Simulation summary

Calculations on interstitial H in amorphous In-Ga-Mg-O with an In:Ga:Mg atomic ratio of 1:1:1 (154-atom sample no. 3) with HSE06 + transition-state theory with r2SCAN prefactors (remark: a learned potential made the glass; the activation energy is too high, to judge by measurements on In-Ga-Zn oxides) yield a log10 of the defect's diffusivity in cm²/s (at 100 °C, Fermi level at the conduction band minimum, with trapping at charge -1) of -21.1, a log10 of the defect's diffusivity in cm²/s (at 200 °C, Fermi level at the conduction band minimum, with trapping at charge -1) of -16.9, a log10 of the defect's diffusivity in cm²/s (at 300 °C, Fermi level at the conduction band minimum, with trapping at charge -1) of -14.1 and a log10 of the defect's diffusivity in cm²/s (at 400 °C, Fermi level at the conduction band minimum, with trapping at charge -1) of -12.2. With PBEsol ΔSCF on r2SCAN+rVV10 geometries, we obtain for an Al atom (bonded to C and 2 Cl, and to 2 O of the surface) of intact adsorbed AlMeCl2 on amorphous HfO2 with 6.7 OH per nm² (coverage 0.84 per nm²) (remark: not checked against measurements; one small patch, and a learned potential made the glass; partly dissociated, with a bond stretched by over 18%) a core-level Al 2p3/2 binding-energy shift (relative to Al bonded to C and 2 Cl in gaseous AlMeCl2) of -3.04 eV.